DFT results

* InTlCs2Cl4 in No. 10: HSE06 mean distance between the chlorine site and the 6 closest atoms 3.384 Å
* GaIn2NaCl4 in No. 10: r²SCAN mean distance between the chlorine site and the 6 closest atoms 3.059 Å
* KNaTl2Cl4 in P2/m: r²SCAN mean distance between the chlorine site and the 6 closest atoms 3.110 Å
* InNaRb2Cl4 in No. 10: r²SCAN mean distance between the chlorine site and the 6 closest atoms 3.172 Å